Tl2ScLaSe4 [P2/m, monoclinic], cadmium incorporated on the thallium sublattice (site 2 of 2), site fraction 1/8 by r2SCAN meta-GGA → total spin moment per cell 1 μ_B, largest single-site spin moment (m_max) 0.353 μ_B
Ga5Al3N8 [R3m], O substituting for N (site 3 of 8), 4.17% O by r2SCAN meta-GGA (remark: doubtful) → total spin moment per cell 0.103 μ_B, largest single-site spin moment (m_max) 0.002 μ_B
GaInSTe, cobalt incorporated on the gallium sublattice in a sheet, site fraction 1/9 by GGA-PBEsol (remark: doubtful: the moment doesn't fit the electron count, so bands are partly filled on this k-mesh) → total spin moment per cell 1 μ_B, largest single-site spin moment (m_max) 0.952 μ_B
gamma-GaSe [R3m, rhombohedral], vanadium incorporated on the gallium sublattice (site 2 of 2), 25% V doping by SCAN+rVV10 (remark: doubtful: the moment doesn't fit the electron count, so bands are partly filled on this k-mesh) → total spin moment per cell 2.445 μ_B, largest single-site spin moment (m_max) 2.292 μ_B
Sc2GaAl5N8 [Cm], neutral Al vacancy (site 2 of 4), 64-atom cell by r2SCAN+D3(BJ) → total spin moment per cell 3 μ_B, largest single-site spin moment (m_max) 0.620 μ_B
Zn2CdS3 [P31m, trigonal], arsenic incorporated on the sulfur sublattice (next to 2 Cd and 2 Zn), site fraction 1/18 by GGA-PBEsol (remark: doubtful: the moment doesn't fit the electron count, so bands are partly filled on this k-mesh) → total spin moment per cell 0.749 μ_B, largest single-site spin moment (m_max) 0.186 μ_B
Cs2SiH6 [Fm-3m], neutral H interstitial, 36-atom cell by mBEEF → total spin moment per cell 1 μ_B, largest single-site spin moment (m_max) 0.114 μ_B
ferroelectric TaLiO3, tellurium incorporated on the tantalum sublattice, 7.14% Te doping by r2SCAN+D3(BJ) → total spin moment per cell 1 μ_B, largest single-site spin moment (m_max) 0.166 μ_B
SrTeO4 [C2/c, monoclinic], neutral strontium-on-tellurium antisite defect, 24-atom simulation cell by revTPSS → total spin moment per cell 0.001 μ_B, largest single-site spin moment (m_max) 0.303 μ_B
rhombohedral Sb2Te3 [R-3m, rhombohedral], nickel incorporated on the antimony sublattice, site fraction 1/14 by BEEF-vdW (remark: doubtful: the moment doesn't fit the electron count, so bands are partly filled on this k-mesh) → total spin moment per cell 1.312 μ_B, largest single-site spin moment (m_max) 0.820 μ_B
2H-MoS2 [P63/mmc], Co substituting for Mo, 1 in 8 by MGGAC → total spin moment per cell 3 μ_B, largest single-site spin moment (m_max) 1.956 μ_B
Bi2Ge3O9 [P63/m, hexagonal], carbon incorporated on the oxygen sublattice (next to 1 Ge), site fraction 1/18 by r2SCAN+D3(BJ) → total spin moment per cell 2 μ_B, largest single-site spin moment (m_max) 1.070 μ_B